Simulation summary

Crystal	Space group	Method	Highest infrared-active longitudinal optical mode frequency [1/cm]
Sr2LaSbO6	R-3	r2SCAN	688
InNb3(PO4)6	R3	r2SCAN	1288
schafarzikite-type MgSb2O4	-	r2SCAN	730
Sr3AlO4F	I4/mcm	r2SCAN	824
CuAlSnSe4	I-4	r2SCAN and r2SCAN+rVV10	370
SrC2O2N2	R3c	r2SCAN	1601
Sr2CaIrO6	P21/c	r2SCAN and HSE06	734
Sr4OCl6	P63mc	r2SCAN and r2SCAN+rVV10	425
Ba(OH)I·4H2O	P-1	r2SCAN and r2SCAN+rVV10	3699
Sr2MgHfS5	Cmc21	r2SCAN	436
SrZn2O3	Immm	r2SCAN	647
ZrV2O6	Cm	r2SCAN+U and HSE06	929